{"formula": "Al5RhCa", "sg": "#123", "case": "point defect Pb_Al (12-fold site), sublattice concentration 1/20", "xc": "rev-vdW-DF2", "remark": "doubtful: it includes the strain energy of another functional's geometry", "substitution energy E_sub [eV]": 0.34}
{"formula": "MoCoNi2Si5", "sg": "I-4m2", "xc": "r2SCAN meta-GGA", "formation energy [eV per atom]": -0.28}
{"formula": "ZrTe", "sg": "#129", "case": "2D form, 3-layer slab", "xc": "rVV10", "work function [eV]": 3.81}
{"formula": "Ag8Y", "sg": "#139", "case": "(1 1 0) surface, 6.2 Å thick layer", "xc": "rev-vdW-DF2", "work function [eV]": 4.55}